First-principles data

Crystal & Space group & System & Functional & Remark & Result \\
\hline
reactant complex of the gas-phase oxidative addition Ir(Me-amd)(CO)2 + SiH2Cl2 → Ir(Me-amd)(SiH2Cl)Cl(CO)2 & - & singlet; Me-amd: N,N'-dimethylacetamidinate & ωB97X-D3(BJ) & - & Si-Cl distance (bond that the reaction breaks) 2.06 Å; Si-Cl Mayer bond order (bond that the reaction breaks) 1.11; Ir-Si distance (bond that the reaction forms) 3.64 Å; Ir-Si Mayer bond order (bond that the reaction forms) 0.04; Ir-Cl distance (bond that the reaction forms) 4.93 Å; Ir-Cl Mayer bond order (bond that the reaction forms) 0.00 \\
Ti3SiC2 & P63/mmc & Pd migration by the vacancy mechanism, on Si's site, paired with a vacancy of Si & r²SCAN & - & Bader charge of Pd (at the transition state) -1.22 e; magnetic moment of Pd (at the transition state) 0 μB; relaxation volume (at the transition state) 7.1 Å³; shortest Pd-Si distance (at the transition state) 2.67 Å; shortest Pd-Ti distance (at the transition state) 2.71 Å \\
gas-phase dissociative ionization e⁻ + TeCl(NHtBu) → TeCl⁺ + NHtBu + 2 e⁻ & - & - & PBE0-D3(BJ)//ωB97X-D3(BJ) & not checked against measurements & thermochemical threshold energy at 0 K 11.05 eV \\
indium gallium oxide (amorphous, 1 In per 5 Ga) & - & O atom (neighbours Ga at 1.88 Å (which has 4 O), Ga at 1.89 Å (4 O), Ga at 1.98 Å (4 O); 2.21 Å from the defect) at an O vacancy (charge +2; the missing O was bonded to 1 In and 2 Ga; nearest metals Ga at 2.1 Å, Ga at 2.4 Å, In at 2.5 Å, Ga at 3.6 Å and Ga at 3.6 Å) & r2SCAN ΔSCF & not checked against measurements; a learned potential made the glass; includes a lasting rearrangement of the glass; without the cell's charged background, about 0.2 eV higher per unit of positive charge & core-level O 1s binding-energy shift (relative to its element's mean in the defect-free film) 1.05 eV \\
transfer of one H atom from adsorbed Cp to the Rh(100) surface to leave adsorbed cyclo[CCHCHCHCH] & - & - & harmonic transition-state theory on RPBE//rev-vdW-DF2 & - & log10 of the forward rate constant in s⁻¹ (200 °C) -0.4; log10 of the forward rate constant in s⁻¹ (300 °C) 1.9; log10 of the forward rate constant in s⁻¹ (400 °C) 3.6; log10 of the backward rate constant in s⁻¹ (300 °C, per site at unit coverages) 8.2 \\
gas-phase ligand-exchange reaction WH3Br2 + SiH4 → WH4Br + SiH3Br & - & - & transition-state theory with Eckart tunneling on PBE0-D3(BJ)//ωB97X-D3(BJ) & not checked against measurements; strong spin-orbit coupling is left out & log10 of the rate constant in cm³ molecule⁻¹ s⁻¹ (100 °C, high-pressure limit) -20.6; log10 of the rate constant in cm³ molecule⁻¹ s⁻¹ (200 °C, high-pressure limit) -19.2; log10 of the rate constant in cm³ molecule⁻¹ s⁻¹ (300 °C, high-pressure limit) -18.2; log10 of the rate constant in cm³ molecule⁻¹ s⁻¹ (400 °C, high-pressure limit) -17.4 \\
amorphous Ga-Zn oxide (Ga:Zn = 2:1) & - & Ga atom (bonded to 4 O and 1 H; to 4 O without the defect; 1.87 Å from the defect) at interstitial H (charge -1; as H on metal; nearest metals Zn at 1.6 Å, Ga at 1.9 Å, Ga at 2.9 Å, Ga at 2.9 Å and Ga at 3.0 Å) & LAK on r2SCAN geometries & such values missed their lab check; a learned potential made the glass; usually not the lowest form at this charge & quadrupole coupling C_Q of ⁷¹Ga 12.8 MHz \\
β-Si3N4 & P63/m & C on N's site next to Si on N's site, charge +1, spin 1/2, on the N site with 3 Si at a mean 1.73 Å and the N site with 3 Si at a mean 1.73 Å, about C1 symmetry, nucleus: N with 3 Si at 1.69 to 1.75 Å, 3.04 Å from the atom with the most spin & HSE & this charge is never the stable one & principal ¹⁴N hyperfine value (smallest in size) 13.9 MHz; principal ¹⁴N hyperfine value (middle in size) 14.2 MHz; principal ¹⁴N hyperfine value (largest in size) 29.0 MHz; core-polarization part of the isotropic ¹⁴N hyperfine coupling -4.72 MHz \\